First-principles data

MnFeAu₄Zn₂ (space group P4/mmm, no. 123) | LDA (remark: doubtful) | magnetocrystalline anisotropy (positive for an easy axis): -0.033 meV/atom | magnetocrystalline anisotropy per volume (positive for an easy axis): -0.352 MJ/m³
MnTe2 (space group P-3m1) | rVV10 (remark: doubtful) | magnetocrystalline anisotropy (positive for an easy axis): 0.815 meV/atom | magnetocrystalline anisotropy per volume (positive for an easy axis): 4.849 MJ/m³
Pt₂Ni (space group I4/mmm, no. 139), (001) slab, 16.5 Å film | rVV10 (remark: doubtful) | magnetocrystalline anisotropy (positive for an easy axis): -0.180 meV/atom | magnetocrystalline anisotropy per area of the film (positive for an easy axis): -3.342 mJ/m²
Mn₃CoNi₄Al₈ (space group I4/mmm, no. 139) | rVV10 | magnetocrystalline anisotropy (positive for an easy axis): 0.051 meV/atom | magnetocrystalline anisotropy per volume (positive for an easy axis): 0.659 MJ/m³ | orbital moment of the most magnetic element: 0.028 μB | energy of mixing from MnNiAl2 and CoNiAl2 in the P4/mmm structure: 15.41 meV/atom | Poisson's ratio (Hill average): 0.298 | longitudinal speed of sound in a polycrystal: 6.574 km/s